Calculated properties

| compound | symmetry | theory | result |
|---|---|---|---|
| Y12Pd5In intermetallic | No. 71 | r²SCAN | ħω_p 1.61 eV; rms band velocity at the Fermi level 1.87 ×10⁵ m/s; bulk resistivity × electron mean free path 38.8 ×10⁻¹⁶ Ω m²; minimum plasma energy ħω_p 1.44 eV; largest intraband plasma frequency 1.83 eV; ρλ along the most favorable axis 32.7 ×10⁻¹⁶ Ω m² |
| Li2PdH5 (lithium palladium hydride) | No. 63 | r²SCAN | Pd 4d contribution to N(E_F) in states per eV per Pd atom 0.094; H 1s contribution to N(E_F) in states per eV per H atom 0.035 |
| Gd3WO6(BO3) | No. 173 | HSE06 | computed band gap 4.82 eV |
| C6H14O5 | P21 | r2SCAN+rVV10 | n(C 2p) per atom summed over filled states 2.7; C 2p-band center vs. VBM (occupied states) -4.80 eV; n(H 1s) per atom summed over filled states 0.6; H 1s-band center vs. VBM (occupied states) -5.09 eV; n(O 2p) per atom summed over filled states 4.7; O 2p-band center vs. VBM (occupied states) -3.56 eV |